{"compound": "BiPTe2I2", "space_group": "Pm", "method": "PBEsol+D3", "hole mass (harmonic mean over directions) [m_e]": 0.394}
{"compound": "Sr2ScPO6", "space_group": "Fm-3m", "method": "DFT (PBEsol)", "remark": "doubtful", "hole mass (harmonic mean over directions) [m_e]": 1.166}
{"compound": "InBN2", "space_group": "P-4m2", "method": "BLYP", "hole mass (harmonic mean over directions) [m_e]": 0.359}
{"compound": "CdHg2Be2O5", "space_group": "R3m", "method": "HSE06 hybrid DFT", "remark": "doubtful", "hole mass (harmonic mean over directions) [m_e]": 0.623}
{"compound": "Rb2CdF2Cl2", "space_group": "I4/mmm", "method": "DFT (PBEsol)", "hole mass (harmonic mean over directions) [m_e]": 3.567, "shear modulus (Hill average) [GPa]": 12.38, "Young's modulus (Hill average) [GPa]": 32.21, "elastic constant C11 [GPa]": 58.20, "elastic constant C12 [GPa]": 25.56}
{"compound": "Ca2LaNbO6", "space_group": "I4/m", "method": "vdW-DF", "remark": "doubtful", "hole mass (harmonic mean over directions) [m_e]": 1.678}
{"compound": "ordered GaP0.6As0.4", "space_group": "R3m", "method": "r2SCAN meta-GGA", "hole mass (harmonic mean over directions) [m_e]": 0.190}
{"compound": "Sc2SnSe3S", "space_group": "Cm", "method": "r2SCAN+SOC", "hole mass (harmonic mean over directions) [m_e]": 0.570, "energy of mixing from Sc2SnSe4 and Sc2SnS4 in the C2/m structure [meV/atom]": -3.220}